| compound | space group | system | functional | remark | mean outward NN displacement Δr around the defect [Å] | largest host-atom relaxation distance [Å] |
|---|---|---|---|---|---|---|
| melilite CoGe<sub>2</sub>O<sub>7</sub>Sr<sub>2</sub> | - | V<sub>O</sub><sup>0</sup> center (next to 1 Co and 1 Ge), 48 atoms per supercell | HSE06 hybrid DFT | - | -0.229 | 0.357 |
| C<sub>3</sub>Hf<sub>2</sub>N<sub>4</sub>Zr<sub>5</sub> | Cm | V<sub>N</sub><sup>0</sup> center (site 4 of 4), 42 atoms per supercell | r2SCAN meta-GGA | - | 0.075 | 0.092 |
| Al<sub>5</sub>Ti<sub>4</sub> | I4/mmm | Ti<sub>Al</sub><sup>0</sup> center (next to 8 Al and 4 Ti), 27 atoms per supercell | r2SCAN meta-GGA | - | -0.013 | 0.027 |
| AsGa<sub>6</sub>In<sub>2</sub>N<sub>7</sub> | P3m1 | V<sub>In</sub><sup>0</sup> center (site 1 of 2), 48 atoms per supercell | r2SCAN meta-GGA | - | 0.082 | 0.102 |
| In₆GaAlN₈ | Cm | neutral indium monovacancy (site 4 of 6), cell size N_atoms = 32 | r2SCAN meta-GGA | - | 0.217 | 0.302 |
| AlCuMg<sub>3</sub>PdY<sub>3</sub> | P3 | Al<sub>Mg</sub><sup>0</sup> center, 27 atoms per supercell | r2SCAN meta-GGA | - | -0.052 | 0.137 |
| CN<sub>3</sub>Nb<sub>4</sub>Ta<sub>4</sub> | P3m1 | V<sub>N</sub><sup>0</sup> center (site 1 of 3), 48 atoms per supercell | r2SCAN meta-GGA | - | -0.006 | 0.028 |
| K2TlSbCl6 | R3 | neutral Cl vacancy (site 1 of 2), 30-atom cell | r2SCAN meta-GGA | - | -0.464 | 1.383 |
| Hf<sub>2</sub>S<sub>10</sub>Sn<sub>3</sub> | P-3m1 | V<sub>S</sub><sup>0</sup> center (site 4 of 5), 45 atoms per supercell | r2SCAN+D3(BJ) | - | 0.055 | 0.633 |
| Al<sub>3</sub>Rh | P4<sub>2</sub>/mnm | Rh<sub>Al</sub><sup>0</sup> center (8-fold site), 32 atoms per supercell | r2SCAN meta-GGA | - | -0.116 | 0.886 |
| RbKMg2Bi2 | P4mm | neutral K-on-Rb antisite, 24-atom cell | r2SCAN meta-GGA | - | -0.008 | 0.017 |
| AlAuNb | P6<sub>3</sub>/mmc | V<sub>Au</sub><sup>0</sup> center, 36 atoms per supercell | r2SCAN meta-GGA | - | -0.193 | 0.195 |
| ordered Hg<sub>0.75</sub>Zn<sub>0.25</sub>Te | Amm2 | V<sub>Te</sub><sup>0</sup> center (next to 4 Hg), 32 atoms per supercell | r2SCAN meta-GGA | - | -0.206 | 0.953 |
| Fe2CrCSn | P4/mmm | neutral Cr-on-Sn antisite, 30-atom cell | r2SCAN meta-GGA | doubtful: the run may have ended in a false, metastable or unconverged electronic or spin state | -0.061 | 0.081 |
| AuZnZr<sub>2</sub> | P4/mmm | Au<sub>Zn</sub><sup>0</sup> center, 32 atoms per supercell | r2SCAN meta-GGA | - | 0.020 | 0.045 |
| AlF<sub>4</sub>Tl | C2/c | V<sub>F</sub><sup>0</sup> center (2-fold site), 24 atoms per supercell | r2SCAN meta-GGA | - | 0.001 | 0.225 |
| Y2HfO5 | C2/c | neutral Hf vacancy, 32-atom cell | HSE06 hybrid DFT | doubtful: the cell, or its vacuum, may be too small for this result | 0.228 | 1.096 |
| Sn3Ge3Se2Te4 | P1 | neutral Te vacancy (site 3 of 4), 24-atom cell | r2SCAN+rVV10 | - | -0.120 | 0.827 |
| Hg<sub>2</sub>Se<sub>4</sub>TeZn<sub>3</sub> | R3m | V<sub>Zn</sub><sup>0</sup> center (next to 4 Se), 40 atoms per supercell | r2SCAN meta-GGA | - | -0.046 | 0.158 |
| NbScSi | P4/nmm | V<sub>Nb</sub><sup>0</sup> center, 24 atoms per supercell | r2SCAN meta-GGA | - | -0.043 | 0.147 |
| Cu<sub>2</sub>O<sub>5</sub>Ru | C2/m | V<sub>Cu</sub><sup>0</sup> center (5-fold site), 32 atoms per supercell | r2SCAN meta-GGA | - | 0.119 | 0.357 |
| Ir<sub>3</sub>Pt<sub>3</sub>Ti<sub>2</sub> | Pmmm | V<sub>Ti</sub><sup>0</sup> center, 32 atoms per supercell | r2SCAN meta-GGA | - | -0.013 | 0.051 |
| C<sub>5</sub>Hf<sub>4</sub>Mo | R-3m | V<sub>C</sub><sup>0</sup> center (site 2 of 3), 30 atoms per supercell | r2SCAN meta-GGA | - | 0.093 | 0.093 |
| AlCa<sub>2</sub>LaN | P4/mmm | La<sub>Al</sub><sup>0</sup> center, 30 atoms per supercell | r2SCAN meta-GGA | - | 0.133 | 0.195 |
| Ge<sub>2</sub>Ti<sub>2</sub>V | P4/mbm | Ge<sub>V</sub><sup>0</sup> center, 30 atoms per supercell | r2SCAN meta-GGA | - | 0.092 | 0.093 |
| Y3Pd2Zn | P-3m1 | neutral Y vacancy (next to 4 Pd and 4 Zn), 36-atom cell | r2SCAN meta-GGA | - | 0.390 | 0.441 |
| C<sub>2</sub>InMgTi<sub>4</sub> | P-6m2 | Ti<sub>In</sub><sup>0</sup> center, 32 atoms per supercell | r2SCAN meta-GGA | - | -0.008 | 0.025 |
| K₂AuAsS₄ | P2₁/m | neutral V_K center (6-fold site), cell size N_atoms = 32 | r2SCAN meta-GGA | - | 0.081 | 0.187 |
| AgGe<sub>4</sub>La<sub>2</sub>Pt<sub>3</sub> | P-4m2 | Ge<sub>Pt</sub><sup>0</sup> center (5-fold site), 30 atoms per supercell | r2SCAN meta-GGA | - | 0.082 | 0.177 |
| Al<sub>6</sub>CuNi<sub>3</sub>Ru<sub>2</sub> | P4mm | V<sub>Ru</sub><sup>0</sup> center (site 2 of 2), 48 atoms per supercell | r2SCAN meta-GGA | - | -0.011 | 0.043 |
| CN<sub>4</sub>NbZr<sub>4</sub> | R3m | V<sub>N</sub><sup>0</sup> center (site 2 of 4), 30 atoms per supercell | r2SCAN meta-GGA | - | 0.061 | 0.069 |
| C<sub>7</sub>MoTa<sub>6</sub> | C2/m | V<sub>Ta</sub><sup>0</sup> center (site 1 of 3), 42 atoms per supercell | r2SCAN meta-GGA | - | 0.036 | 0.154 |